Computed values

Task: estimate the MACE-MPA-0 (machine-learned potential) result for neutral V_{Co} in Co2Ir (P-3m1, trigonal) (27-atom simulation cell, Ir-rich chemical potentials) (remark: not the ground state).
Answer: defect formation energy 1.86 eV

Task: estimate the DFT-PBEsol result for neutral In_{Al} (site 2 of 2) in Al2Ga3In2As7 (P1, triclinic) (28-atom simulation cell, with respect to the elemental phases).
Answer: defect formation energy 0.50 eV

Task: estimate the DFT-r2SCAN result for neutral V_{Pb} (next to 1 C) in Pb3C2Ge (P3m1, trigonal) (24-atom simulation cell, with respect to the elemental phases).
Answer: defect formation energy -0.06 eV

Q: What does PET-MAD-S 1.6 (machine-learned potential) give for neutral V_{Nb} (8-fold site) in Nb5Si3 (P63/mcm, hexagonal) (32-atom simulation cell, Si-rich chemical potentials)?
A: The defect formation energy is 0.99 eV.

Task: estimate the DFT-r2SCAN result for neutral V_{W} in Mo2WSi6 (C222, orthorhombic) (36-atom simulation cell, with respect to the elemental phases).
Answer: defect formation energy 2.74 eV

Q: What does PBE+D3(BJ) give for neutral S_{Sn} (site 3 of 4) in ordered SnS0.25Se1.75 (Pm, monoclinic) (24-atom simulation cell, with respect to the elemental phases)?
A: The defect formation energy is 2.23 eV.

Task: estimate the MACE-MPA-0+D3(BJ) (machine-learned potential) result for neutral Ga_{Ti} in TaTiGaO6 (P42nm, tetragonal) (36-atom simulation cell, with respect to the elemental phases).
Answer: defect formation energy 4.76 eV

Q: What does optB86b-vdW give for neutral V_{Sn} (next to 1 S and 5 Se) in Sn2Zr2S3Se5 (P1, triclinic) (24-atom simulation cell, with respect to the elemental phases) (remark: doubtful: it includes the strain energy of another functional's geometry)?
A: The defect formation energy is 3.63 eV.

Task: estimate the PET-OMAD-S (machine-learned potential) result for neutral V_{Si} (next to 3 Mo, 5 Si and 2 W) in ordered W0.5Mo0.5Si2 (C2/m, monoclinic) (36-atom simulation cell, with respect to the elemental phases).
Answer: defect formation energy 2.16 eV

Q: What does rVV10 give for a neutral S vacancy (site 2 of 3) in Mo2S3Te (P3m1) (24-atom cell, from the pure elements)?
A: The defect formation energy is 3.31 eV.

Task: estimate the MACE-MPA-0 (machine-learned potential) result for a neutral Pt vacancy in PtTe2 (P-3m1) (27-atom cell, Pt-rich) (remark: doubtful: it includes the strain energy of another functional's geometry).
Answer: defect formation energy 1.47 eV

Q: What does MACE-MPA-0+D3(BJ) (machine-learned potential) give for neutral V_{Te} (next to 2 Bi and 1 Sb) in a sheet of BiSbSeTe2 (20-atom simulation cell, with respect to the elemental phases)?
A: The defect formation energy is 1.23 eV.

Task: estimate the SevenNet-0 (machine-learned potential) result for neutral V_{Cu} in CuMg3O4 (Pm-3m, cubic) (32-atom simulation cell, with respect to the elemental phases).
Answer: defect formation energy 0.59 eV

Q: What does DFT-PBE give for neutral Te_{Pt} in PtTe (R-3m, rhombohedral) (28-atom simulation cell, Te-rich chemical potentials)?
A: The defect formation energy is 0.46 eV.

Q: What does WC give for a neutral Cu interstitial in Ba2FeNbO6 (P4/mmm) (30-atom cell, from the pure elements) (remark: not the ground state; doubtful: it includes the strain energy of another functional's geometry)?
A: The defect formation energy is 3.95 eV.

Task: estimate the DFT-r2SCAN result for neutral Ga_{Al} in AlGa2PAs2 (Imm2, orthorhombic) (30-atom simulation cell, with respect to the elemental phases) (remark: doubtful: it includes the strain energy of another functional's geometry).
Answer: defect formation energy 0.42 eV

Task: estimate the PET-OMat-S (machine-learned potential) result for neutral V_{N} (site 2 of 2) in Nb4CN3 (P-3m1, trigonal) (32-atom simulation cell, with respect to the elemental phases).
Answer: defect formation energy 2.06 eV

Task: estimate the DFT-PBEsol result for neutral V_{Zr} (next to 1 C and 5 N) in Zr3CN2 (I4/mmm, tetragonal) (30-atom simulation cell, with respect to the elemental phases).
Answer: defect formation energy 4.45 eV

Q: What does DFT-r2SCAN give for neutral Li_{i} in rock-salt SnTe (32-atom simulation cell, Sn-rich chemical potentials)?
A: The defect formation energy is -0.25 eV.

Task: estimate the PBE+D3 result for neutral V_{Rb} in SnRb2F6 (P-3, trigonal) (27-atom simulation cell, with respect to the elemental phases) (remark: doubtful: it includes the strain energy of another functional's geometry).
Answer: defect formation energy 7.39 eV

Task: estimate the DFT-PBEsol result for neutral V_{N} (site 4 of 4) in ordered W0.125Mo0.875N (Pmm2, orthorhombic) (32-atom simulation cell, with respect to the elemental phases).
Answer: defect formation energy 1.73 eV

Q: What does DFT (LDA) give for a neutral S vacancy (site 3 of 3) in TiSnS3Se (P3m1) (24-atom cell, from the pure elements) (remark: doubtful: it includes the strain energy of another functional's geometry)?
A: The defect formation energy is 2.27 eV.

Q: What does MACE-MPA-0 (machine-learned potential) give for neutral V_{O} (next to 3 Mg and 3 Zn) in ordered Mg0.75Zn0.25O (R-3m, rhombohedral) (32-atom simulation cell, with respect to the elemental phases)?
A: The defect formation energy is 5.64 eV.

Q: What does SevenNet-0 (machine-learned potential) give for neutral Ga_{i} in Ga3ScO6 (P-3m1, trigonal) (30-atom simulation cell, with respect to the elemental phases)?
A: The defect formation energy is 3.67 eV.

Q: What does DFT-PBEsol give for neutral N_{i} in HfN (P63/mmc, hexagonal) (36-atom simulation cell, N-rich chemical potentials)?
A: The defect formation energy is 3.00 eV.

Q: What does DFT-r2SCAN give for a neutral Si vacancy (site 1 of 4) in Ca3LaSi8 (P-4m2) (24-atom cell, from the pure elements)?
A: The defect formation energy is 0.58 eV.

Q: What does MACE-MPA-0 (machine-learned potential) give for a neutral Sb vacancy (site 3 of 3) in Al3AsSb2 (P-4m2) (24-atom cell, from the pure elements)?
A: The defect formation energy is 2.98 eV.

Q: What does DFT-PBE give for neutral Zn_{i} in ZnGePAs (R3m, rhombohedral) (28-atom simulation cell, with respect to the elemental phases)?
A: The defect formation energy is 0.65 eV.

Task: estimate the DFT-PBE result for neutral Ta_{i} in Ta2O5 (Cmmm, orthorhombic) (28-atom simulation cell, Ta-rich chemical potentials) (remark: doubtful: it includes the strain energy of another functional's geometry).
Answer: defect formation energy 2.72 eV

Task: estimate the DFT-r2SCAN result for neutral W_{Te} (site 3 of 4) in ordered W0.25Mo0.75Te2 (P-6m2, hexagonal) (36-atom simulation cell, with respect to the elemental phases) (remark: doubtful: it includes the strain energy of another functional's geometry).
Answer: defect formation energy 4.88 eV

Q: What does PET-OMat-S (machine-learned potential) give for neutral V_{Ti} in Ti2BaSb2S (P4/mmm, tetragonal) (24-atom simulation cell, with respect to the elemental phases)?
A: The defect formation energy is 0.50 eV.

Q: What does PBE+D3(BJ) give for a neutral W-on-Mo antisite in WMoS4 (P-3m1) (48-atom cell, from the pure elements)?
A: The defect formation energy is 0.14 eV.